Computed values

Formula; Symmetry; Case; Method; Remark; Result
MoO3-II; #11; zinc-on-molybdenum substitution (Zn_Mo), 25% Zn doping; rVV10; -; "net μ_spin per cell 4 μ_B; largest on-site spin moment 1.453 μ_B"
UOTe; #129; neutral vacancy on the uranium sublattice (V_U), supercell of 24 atoms; PBEsol+U; -; "net μ_spin per cell 14.16 μ_B; largest on-site spin moment 1.684 μ_B"
ordered MoS1.5Te0.5; #25; neutral vacancy on the molybdenum sublattice (V_Mo) (site 4 of 4), supercell of 24 atoms; DFT-HSE06; doubtful; net μ_spin per cell 2 μ_B
4H-SiC; P63mc; Li substituting for Si (site 1 of 2), 1 in 16; DFT (LDA); doubtful: the moment doesn't fit the electron count, so bands are partly filled on this k-mesh; "net μ_spin per cell 1.437 μ_B; largest on-site spin moment 0.164 μ_B"